Computed values

Within PBE, CdPbSSe in P6_3mc, no. 186 is found to have a lowest zone-centre optic mode frequency (negative when imaginary) of 11.62 cm⁻¹. Within PET-OMat-S (machine-learned potential), NiCo5Fe6 in Cmmm, no. 65 is found to have a lowest zone-centre optic mode frequency (negative when imaginary) of 69.45 cm⁻¹. GaCo2As in P2_1, no. 4 was studied in SevenNet-l3i5 (machine-learned potential), where its lowest zone-centre optic mode frequency (negative when imaginary) equals 104.1 cm⁻¹. Within PBE, Zn2Hg3SeTe4 in Cm, no. 8 is found to have a lowest zone-centre optic mode frequency (negative when imaginary) of 21.74 cm⁻¹. Hf3Zr2S9Se in Cm was studied in PET-OMat-S+D3(BJ) (machine-learned potential), where its lowest zone-centre optic mode frequency (negative when imaginary) equals 35.07 cm⁻¹. Within PET-OMAD-S (machine-learned potential), Zn4CdS5 in I-4m2, no. 119 is found to have a lowest zone-centre optic mode frequency (negative when imaginary) of 51.68 cm⁻¹. Bi2Sb2SeTe5 in Cm, no. 8 was studied in SevenNet-l3i5+D3(BJ) (machine-learned potential), where its lowest zone-centre optic mode frequency (negative when imaginary) equals 32.17 cm⁻¹. Within PBEsol+D3, BiSbSe3 in R3m, no. 160 is found to have a lowest zone-centre optic mode frequency (negative when imaginary) of 54.19 cm⁻¹. Ga5As4Sb in R3m, no. 160 was studied in PET-MAD-S 1.6+D3(BJ) (machine-learned potential), where its lowest zone-centre optic mode frequency (negative when imaginary) equals 40.63 cm⁻¹. PdNi in Pmmn was studied in SevenNet-0 (machine-learned potential), where its lowest zone-centre optic mode frequency (negative when imaginary) equals 90.90 cm⁻¹. Within r²SCAN, NbScC2 in R-3m, no. 166 is found to have a lowest zone-centre optic mode frequency (negative when imaginary) of 186.3 cm⁻¹. Within LDA, ScNaSTe in R3m, no. 160 (remark: doubtful) is found to have a lowest zone-centre optic mode frequency (negative when imaginary) of 122.1 cm⁻¹.